Simulation summary

1. amorphous Ta2O5 with 4.7 OH per nm², full inhibitor layer of ethanol (bound by EtOH + OH* → C2H5O* + H2O), 1.27 nm² cell, 4.7 molecules per nm²: r2SCAN+rVV10 (remark: one patch of a glass that a learned potential made; the slab has a lower form) largest pinhole diameter after desorption of the least strongly bound molecule 3.1 Å, θ_vdW 0.81, largest opening diameter 2.3 Å, mean vertical distance from the surface to the molecules' topmost atoms 1.7 Å